DFT results

Formula; Case; Functional; Remark; Log10 of the high-pressure rate constant in s⁻¹ (200 °C); Log10 of the high-pressure rate constant in s⁻¹ (300 °C); Log10 of the high-pressure rate constant in s⁻¹ (400 °C)
gas-phase reaction SiH(NMe2)3 → SiH2(NMe2)2 + MeN=CH2; -; transition-state theory on ωB97M-V//PBE0-D3(BJ); not checked against measurements; -21.8; -15.7; -11.4
the gas-phase reaction SnCl3(NEtMe) → SnHCl3 + MeN=CHMe; -; transition-state theory on CCSD(T)//PBE0-D3(BJ); not checked against measurements; -12.0; -7.6; -4.5
gas-phase reaction Sn(NEtMe)4 → Sn(NHMe)(NEtMe)3 + C2H4; -; transition-state theory on ωB97M-V//PBE0-D3(BJ); not checked against measurements; -16.2; -11.0; -7.4
gas-phase reaction SiCl3(OiPr) → SiHCl3 + Me2CO; -; transition-state theory on CCSD(T)//PBE0-D3(BJ); not checked against measurements; -20.3; -14.5; -10.3
gas-phase reaction GeMe3(nPr) → GeHMe3 + propene; -; transition-state theory on CCSD(T)//PBE0-D3(BJ); not checked against measurements; -28.9; -21.5; -16.2
gas-phase reaction GaCl2(NEt2) → GaCl2(NHEt) + C2H4; -; transition-state theory on CCSD(T)//PBE0-D3(BJ); not checked against measurements; -20.1; -14.2; -10.0
the gas-phase reaction SiMe3(OEt) → SiHMe3 + MeCHO; -; transition-state theory on ωB97M-V//PBE0-D3(BJ); not checked against measurements; -20.3; -14.4; -10.3
gas-phase reaction SiHMe(OEt)2 → Si(OEt)2 + CH4; -; transition-state theory on r2SCAN-D4//PBE0-D3(BJ); not checked against measurements; -23.9; -17.4; -12.8
gas-phase reaction Ta(nPr)F4 → TaHF4 + propene; -; transition-state theory on ωB97M(2)//PBE0-D3(BJ); "not checked against measurements; the saddle lies below the separated products"; -1.5; 1.0; 2.8
gas-phase reaction SiH2Cl2 → SiCl2 + H2; -; transition-state theory on CCSD(T)//PBE0-D3(BJ); not checked against measurements; -20.6; -14.6; -10.4
gas-phase reaction AlMe2(nBu) → AlHMe2 + C4H8; C4H8: 1-butene; transition-state theory on ωB97M-V//PBE0-D3(BJ); not checked against measurements; -0.6; 1.9; 3.6
gas-phase reaction InH2(SMe) → InH + MeSH; -; transition-state theory on ωB97M-V//PBE0-D3(BJ); not checked against measurements; -8.6; -4.8; -2.1